Simulation summary

With DFT-r2SCAN, we obtain for AgBi2VO6 (space group Cc) a shear modulus of 20.7 GPa and a Young's modulus of 55 GPa.